{"compound": "IrBe", "space_group": "No. 63", "system": "(041) slab", "method": "PBE", "surface formation energy [J/m2]": 2.3}